Computed values

We ran PET-OMat-S (machine-learned potential) on CGeSi₂ (R3m) (+3% biaxial strain in the (0001) plane) and found that its energy relative to the unstrained cell is 18.02 meV/atom and its mean in-plane stress, positive in tension is 5.807 GPa.

We ran PBEsol on Co₃Fe₃Mn₂ (Pmmm) (on the lattice of Fe3Co3Pt2) and found that its mean distance to the nearest neighbour is 2.517 Å and its mean distance from the Mn site to its 12 nearest neighbours is 2.577 Å.

When Ge₂O₆Sn (C2) is calculated with HSE06@PBE, the calculated smallest direct gap is 4.483 eV.

When Ni8GeSi7 (Cm) is calculated with LDA, the density of states within about 0.4 eV of the Fermi level is 0.281 states/eV per atom.

We ran HSE06@PBE on a free-standing 2D crystal of indium monotelluride (on the lattice of InSe) and found that its calculated smallest direct gap is 2.449 eV.

When Al₅Co₃Ni₂ (P6̄m2) (on the lattice of Ru2Co3Al5) is calculated with LDA, the net magnetic moment is 0.5 μB/atom.

When Pb5SSe2Te2 (R3m) is calculated with LAK (remark: doubtful), the mean electron effective mass is 0.17 m_e.

We ran rSCAN on Si₅Sn₂ (Imma) and found that its density of states within about 0.4 eV of the Fermi level is 0.171 states/eV per atom.

When CoRh (P6̄m2) is calculated with MACE-MPA-0 (machine-learned potential), the bulk modulus is 226 GPa.

We ran PBEsol on lithium zirconium nitride (P3̄m1) (+3% uniaxial strain along [11-20], other dimensions held) and found that its energy relative to the unstrained cell is 9.265 meV/atom and its uniaxial stress, positive in tension is 10.08 GPa.

When C₂HfNb (R3̄m) is calculated with rev-vdW-DF2, the density of states within about 0.2 eV of the Fermi level is 0.322 states/eV per atom and the mean Fermi velocity is 6.297 10⁵ m/s.

When BrPSi (Ima2) is calculated with PBE+D3(BJ), the longest distance from P to its first shell of neighbours is 2.155 Å.